Calculated properties

PtZnAl2 (Cmcm) / r2SCAN / real part of the relative permittivity at 633 nm -3.2 / imaginary part of the dielectric constant at a wavelength of 633 nm 23
La5SbTe4 (I4/mmm) / r2SCAN+rVV10 / real part of the relative permittivity at 633 nm 2.9 / imaginary part of the dielectric constant at a wavelength of 633 nm 4.6
Nb2PdAl (P4/mmm) / r2SCAN / real part of the relative permittivity at 633 nm -7.4 / imaginary part of the dielectric constant at a wavelength of 633 nm 19
Zr6CuAu (Pm-3) / r2SCAN / real part of the relative permittivity at 633 nm -12 / imaginary part of the dielectric constant at a wavelength of 633 nm 25
Pd9Ga2Te (P4/mmm) / r2SCAN / real part of the relative permittivity at 633 nm -5.3 / imaginary part of the dielectric constant at a wavelength of 633 nm 32
Chevrel phase CaMo6S8 / r2SCAN / real part of the relative permittivity at 633 nm 21 / imaginary part of the dielectric constant at a wavelength of 633 nm 6.6
Hf2Cu2Sn (P4/mbm) / r2SCAN / real part of the relative permittivity at 633 nm 1.6 / imaginary part of the dielectric constant at a wavelength of 633 nm 21
TiIr3B4 (P63/m) / r2SCAN / real part of the relative permittivity at 633 nm 12 / imaginary part of the dielectric constant at a wavelength of 633 nm 24
SrIrZnGa (R3m) / r2SCAN / real part of the relative permittivity at 633 nm -8.0 / imaginary part of the dielectric constant at a wavelength of 633 nm 11
ScMg2Ga6 (P6/mmm) / r2SCAN / real part of the relative permittivity at 633 nm -14 / imaginary part of the dielectric constant at a wavelength of 633 nm 34
Pd2MnIn (P4/mmm) / r2SCAN / real part of the relative permittivity at 633 nm -2.0 / imaginary part of the dielectric constant at a wavelength of 633 nm 10
Ag3In2Sn (Cmcm) / r2SCAN / real part of the relative permittivity at 633 nm -22 / imaginary part of the dielectric constant at a wavelength of 633 nm 20
TaPd3Au2 (Cmmm) / r2SCAN / real part of the relative permittivity at 633 nm 6.2 / imaginary part of the dielectric constant at a wavelength of 633 nm 29
Cu4Zn8In (I4/mmm) / r2SCAN / real part of the relative permittivity at 633 nm -30 / imaginary part of the dielectric constant at a wavelength of 633 nm 23
Mo2Ni (I4/mmm) / r2SCAN / real part of the relative permittivity at 633 nm -5.7 / imaginary part of the dielectric constant at a wavelength of 633 nm 35
Ba2In4GaAl3 (P-4m2) / r2SCAN / real part of the relative permittivity at 633 nm 2.6 / imaginary part of the dielectric constant at a wavelength of 633 nm 28
La4Ag2N (I4/mmm) / r2SCAN / real part of the relative permittivity at 633 nm -4.2 / imaginary part of the dielectric constant at a wavelength of 633 nm 15
MnNi2Zn (Fm-3m) / r2SCAN / real part of the relative permittivity at 633 nm -3.8 / imaginary part of the dielectric constant at a wavelength of 633 nm 15
Nb5As3 (Pnma) / r2SCAN / real part of the relative permittivity at 633 nm 0.33 / imaginary part of the dielectric constant at a wavelength of 633 nm 22
ScHf3 (Pmm2) / r2SCAN / real part of the relative permittivity at 633 nm 6.1 / imaginary part of the dielectric constant at a wavelength of 633 nm 20
Mg6In2N (Fm-3m) / r2SCAN / real part of the relative permittivity at 633 nm -5.0 / imaginary part of the dielectric constant at a wavelength of 633 nm 20
PrSbTe (P4/nmm) / r2SCAN+rVV10 / real part of the relative permittivity at 633 nm 3.7 / imaginary part of the dielectric constant at a wavelength of 633 nm 5.5
Y3Zn3Ga2 (Cmcm) / r2SCAN / real part of the relative permittivity at 633 nm -3.9 / imaginary part of the dielectric constant at a wavelength of 633 nm 17
CaYCu3 (Cmcm) / r2SCAN / real part of the relative permittivity at 633 nm -12 / imaginary part of the dielectric constant at a wavelength of 633 nm 9.2